Mg1 N2 Ta1 [#141], (101)-oriented surface, 7.7-Å-thick slab
functional: r2SCAN+SOC
E_surf: 2.4 J/m^2

HfZr2Ti5N4 [Pmm2], O substituting for N (next to 1 Hf and 5 Ti), 1 in 12
functional: DFT (PBEsol)
energy of substitution: -1.5 eV

In1 Mg2 N1 [#166], (11-20)-oriented surface, 8.0-Å-thick slab
functional: DFT (PBEsol)
remark: doubtful
electronic DOS in a window of about ±0.2 eV centered on the Fermi energy: 0.203 states/eV per atom

Hf1 N4 Nb2 Zr1 [#12]
functional: DFT (PBEsol)
electronic DOS in a window of about ±0.4 eV centered on the Fermi energy: 0.293 states/eV per atom
Hill shear modulus: 166.2 GPa
Hill Young's modulus EH: 419.9 GPa
Poisson's ratio (Hill): 0.263

wolframite NiWO4, (110)-oriented surface, 10.6-Å-thick slab
functional: r2SCAN meta-GGA
remark: not the ground state
highest spin magnetic moment among all atomic sites: 1.666 μB

C2 Mg1, (110) slab, thickness of about 14 Å, with substitution of the outermost C by Ge
functional: HSEsol
theoretical band-gap energy: 2.2 eV

alpha-SrGeP2O8
functional: DFT (PBEsol)
theoretical largest gap near EF: 4.385 eV
theoretical HOMO-LUMO energy gap ΔEHL: 4.385 eV

CsHSe [P-1], neutral Se vacancy, 36-atom cell
functional: r2SCAN0
theoretical largest gap near EF: 4.378 eV
theoretical HOMO-LUMO energy gap ΔEHL: 4.378 eV